Simulation summary

PBEsol ΔSCF on HSE06 geometries run on SiO2 on Si(001) (model 4), Si atom (bonded to 1 F at 1.57 Å and 3 O at 1.61 to 1.62 Å; bonded to the added F; 3.4 Å into the amorphous SiO2 from the interface) at a Si dangling bond (backed by three O) with added F (charge 0; 2.6 Å into the amorphous SiO2 from the interface) in a stack (remark: atoms' shifts narrowly missed their lab check; one small model of the interface; the frozen core made Si's shifts 12% too large in test molecules) finished: core-level Si 2p binding-energy shift (relative to the same atom without the defect) = 0.88 eV, initial-state part of the Si 2p shift (relative to the same atom without the defect) = 0.67 eV, final-state (screening) part of the Si 2p shift (relative to the same atom without the defect) = 0.21 eV
HSE06 ΔSCF on r2SCAN geometries run on zircon-type hafnium silicate, defect pair of Si on the Hf site and P replacing Si, charge -1, atom: Si with 3 O at 1.85 to 2.03 Å, part of the defect (remark: such values missed their lab check; the frozen core may make Si's shifts 10 to 20% too large) finished: core-level Si 2p binding-energy shift (relative to the perfect crystal) = -1.31 eV
PBEsol ΔSCF on HSE06 geometries run on HfO2/SiO2 on Si(001), Si atom (bonded to 3 O at 1.61 to 1.62 Å and 1 Si at 2.31 Å; bonded to the added O; 0.2 Å into the Si from the Si/SiO2 interface at the channel's upper face) at interstitial O (charge 0; 0.8 Å into the Si from the Si/SiO2 interface at the channel's upper face) in a stack (remark: atoms' shifts narrowly missed their lab check; one small model of the interface; the frozen core made Si's shifts 12% too large in test molecules) finished: core-level Si 2p binding-energy shift (relative to the mean line inside the Si without the defect) = 2.05 eV, initial-state part of the Si 2p shift (relative to the mean line inside the Si without the defect) = 0.90 eV, final-state (screening) part of the Si 2p shift (relative to the mean line inside the Si without the defect) = 1.15 eV
PBEsol ΔSCF on HSE06 geometries run on SiO2 on Si0.75Ge0.25(001) pseudomorphic to Si, Si atom (bonded to 1 H at 1.48 Å, 2 O at 1.63 to 1.64 Å and 1 Si at 2.36 Å; bonded to the added H; 0.1 Å into the Si0.75Ge0.25 from the interface) at interstitial H (charge 0; spin moment 1 μB; 0.9 Å into the amorphous SiO2 from the interface) in a stack (remark: atoms' shifts narrowly missed their lab check; one small model of the interface; the alloy is an ordered stand-in; the mean of any spin-split line; the frozen core made Si's shifts 12% too large in test molecules) finished: core-level Si 2p binding-energy shift (relative to the mean line inside the Si0.75Ge0.25 without the defect) = 1.77 eV
HSE06 ΔSCF run on Si4O5N2 on Si(001), Si atom (bonded to 1 O at 1.68 Å and 3 Si at 2.32 to 2.36 Å; bonded to the added O; 1.0 Å into the Si from the interface) at a Si dangling bond (backed by three Si, a centre of the Pb family) with added OH (charge 0; 0.7 Å into the Si from the interface) in a stack (remark: atoms' shifts narrowly missed their lab check; one small model of the interface; the frozen core made Si's shifts 12% too large in test molecules) finished: core-level Si 2p binding-energy shift (relative to the same atom without the defect) = 0.67 eV
PBEsol ΔSCF on HSE06 geometries run on SiO2 on the polar faces of 4H-SiC, Si atom (bonded to 3 O at 1.61 to 1.81 Å and 1 Si at 2.59 Å; 2.2 Å from the defect's centre; 2.0 Å into the amorphous SiO2 from the interface at the Si face (0001) of 4H-SiC) at an O vacancy with added 2 H (charge +2; 1.2 Å into the amorphous SiO2 from the interface at the Si face (0001) of 4H-SiC) in a stack (remark: atoms' shifts narrowly missed their lab check; one small model of the interface; the passivant doesn't stay bonded at the defect; the frozen core made Si's shifts 12% too large in test molecules; includes this model's interface dipole) finished: core-level Si 2p binding-energy shift (relative to the mean line inside the 4H-SiC without the defect) = 2.85 eV, initial-state part of the Si 2p shift (relative to the mean line inside the 4H-SiC without the defect) = 2.34 eV, final-state (screening) part of the Si 2p shift (relative to the mean line inside the 4H-SiC without the defect) = 0.51 eV
HSE06 ΔSCF on r2SCAN geometries run on silicon, defect pair of a substitutional Pt impurity and a substitutional Bi impurity, charge +1, atom: Si with 1 Pt at 2.34 Å and 3 Si at 2.35 to 2.38 Å, 2.3 Å from the defect (remark: such values missed their lab check; the ground state's spin is unsure; one k-point can split like atoms by about 0.3 eV; the frozen core may make Si's shifts 10 to 20% too large; less sure, as charge may have moved towards the hole) finished: core-level Si 2p binding-energy shift (relative to the perfect crystal) = 0.59 eV
HSE06 ΔSCF run on SiO2 film on Si3N4, Si atom (bonded to 3 O at 1.59 to 1.83 Å and 1 N at 1.67 Å; 2.5 Å from the defect's centre; 1.2 Å into the amorphous SiO2 from the interface) at an O vacancy (charge +2; 0.2 Å into the amorphous SiO2 from the interface) in a stack (remark: atoms' shifts narrowly missed their lab check; one small model of the interface; the defect has rebonded away from its first site; the frozen core made Si's shifts 12% too large in test molecules) finished: core-level Si 2p binding-energy shift (relative to the same atom without the defect) = 2.00 eV
PBEsol ΔSCF on HSE06 geometries run on Si2N2O on (001) silicon, Si atom (bonded to 1 N at 1.76 Å and 3 Si at 2.35 to 2.47 Å; 1.3 Å from the defect's centre; 0.7 Å into the Si from the interface) at an O vacancy (charge 0; 0.5 Å into the amorphous Si2N2O from the interface) in a stack (remark: atoms' shifts narrowly missed their lab check; one small model of the interface; the frozen core made Si's shifts 12% too large in test molecules) finished: core-level Si 2p binding-energy shift (relative to the same atom without the defect) = -0.52 eV, initial-state part of the Si 2p shift (relative to the same atom without the defect) = -0.26 eV, final-state (screening) part of the Si 2p shift (relative to the same atom without the defect) = -0.26 eV
HSE06 ΔSCF run on Si0.75Ge0.25(001) channel strained to Si with HfO2/SiO2 as gate dielectric, Si atom (bonded to 2 O at 1.61 to 1.89 Å, 1 S at 2.06 Å and 1 Si at 2.35 Å; bonded to the added S; at the Si0.75Ge0.25/SiO2 interface at the channel's upper face) at a Si dangling bond (backed by one Ge, one O and one Si) with added S (charge +1; at the Si0.75Ge0.25/SiO2 interface at the channel's upper face) in a stack (remark: atoms' shifts narrowly missed their lab check; one small model of the interface; the alloy is an ordered stand-in; the defect has rebonded away from its first site; the frozen core made Si's shifts 12% too large in test molecules) finished: core-level Si 2p binding-energy shift (relative to the mean line inside the Si0.75Ge0.25 without the defect) = 2.92 eV
PBEsol ΔSCF on HSE06 geometries run on model 2 of the amorphous SiO2/amorphous InGaZnO4 heterostructure, Si atom (bonded to 4 O at 1.58 to 1.78 Å; 2.8 Å from the defect's centre; 5.4 Å into the amorphous SiO2 from the interface) at an O vacancy (charge +2; 5.7 Å into the amorphous SiO2 from the interface) in a stack (remark: atoms' shifts narrowly missed their lab check; one small model of the interface; atoms move off their sites; a final state kept from drawing electrons into an empty level; the frozen core made Si's shifts 12% too large in test molecules) finished: core-level Si 2p binding-energy shift (relative to the same atom without the defect) = 2.08 eV, initial-state part of the Si 2p shift (relative to the same atom without the defect) = 2.21 eV, final-state (screening) part of the Si 2p shift (relative to the same atom without the defect) = -0.13 eV
HSE06 ΔSCF run on Al0.25Ga0.75N with Si3N4 films on its polar faces, Si atom (bonded to 3 N at 1.76 to 1.86 Å and 1 Si at 2.48 Å; 1.8 Å from the defect's centre; 4.7 Å into the amorphous Si3N4 from the interface at the metal face (0001) of Al0.25Ga0.75N) at an N vacancy (charge -1; 5.3 Å into the amorphous Si3N4 from the interface at the N face (000-1) of Al0.25Ga0.75N) in a stack (remark: atoms' shifts narrowly missed their lab check; one small model of the interface; the frozen core made Si's shifts 12% too large in test molecules) finished: core-level Si 2p binding-energy shift (relative to the same atom without the defect) = -2.11 eV
r2SCAN ΔSCF on HSE06 geometries run on amorphous Al2O3/amorphous SiO2 heterostructure, Si atom (bonded to 1 H at 1.48 Å and 3 O at 1.58 to 1.66 Å; bonded to the added H; 0.2 Å into the amorphous Al2O3 from the interface) at an O vacancy with added 2 H (charge 0; 0.8 Å into the amorphous Al2O3 from the interface) in a stack (remark: atoms' shifts narrowly missed their lab check; one small model of the interface; the frozen core made Si's shifts 12% too large in test molecules; includes this model's interface dipole) finished: core-level Si 2p binding-energy shift (relative to the mean line inside the amorphous SiO2 without the defect) = -0.63 eV
HSE06 ΔSCF run on Si0.5Ge0.5(001) channel strained to Si with HfO2/SiO2 as gate dielectric, Si atom (bonded to 1 O at 1.70 Å, 1 Si at 2.42 Å and 1 Ge at 2.47 Å; 0.0 Å from the defect's centre; at the Si0.5Ge0.5/SiO2 interface at the channel's lower face) at a Si dangling bond (backed by one Ge, one O and one Si) (charge -1; at the Si0.5Ge0.5/SiO2 interface at the channel's lower face) in a stack (remark: atoms' shifts narrowly missed their lab check; one small model of the interface; the alloy is an ordered stand-in; the frozen core made Si's shifts 12% too large in test molecules) finished: core-level Si 2p binding-energy shift (relative to the same atom without the defect) = -1.50 eV
HSE06 ΔSCF run on GaN with SiO2 films on its polar faces, Si atom (bonded to 3 O at 1.60 to 1.72 Å and 1 N at 1.73 Å; 1.5 Å from the defect's centre; 1.0 Å into the amorphous SiO2 from the interface at the N face (000-1) of GaN) at an O vacancy (charge +2; 1.7 Å into the amorphous SiO2 from the interface at the N face (000-1) of GaN) in a stack (remark: atoms' shifts narrowly missed their lab check; one small model of the interface; atoms move off their sites; the frozen core made Si's shifts 12% too large in test molecules) finished: core-level Si 2p binding-energy shift (relative to the mean line inside the amorphous SiO2 without the defect) = 1.41 eV
r2SCAN ΔSCF on HSE06 geometries run on Al2O3 on (001) silicon, Si atom (bonded to 4 Si at 2.35 to 2.37 Å; 4.1 Å from the defect's centre; 8.6 Å into the Si from the interface) at interstitial H (charge +1; 7.8 Å into the Si from the interface) in a stack (remark: atoms' shifts narrowly missed their lab check; one small model of the interface; the frozen core made Si's shifts 12% too large in test molecules) finished: core-level Si 2p binding-energy shift (relative to the same atom without the defect) = 0.36 eV